* MgBe4SSe4 (R3m, No. 160), +3% biaxial (10-10) strain at constant perpendicular cell length: r²SCAN (remark: doubtful) effective mass of electrons 0.40 m0
* C6H4F4I2N2 (P-1): DD-r²SCANH theoretical band gap 6.39 eV
* SrPdCuZn (R3m, No. 160): r²SCAN ρ 6.256 g/cm³, ⟨dNN⟩ 2.653 Å, lattice parameter along the a axis 4.329 Å, lattice constant c 15.85 Å, mean Pd-site bond distance (CN = 6) 2.580 Å
* NaLaZr2O6 (C2/c, No. 15): HSE06 theoretical minimum direct band gap 5.354 eV, energy relative to the R3 phase 106.7 meV atom⁻¹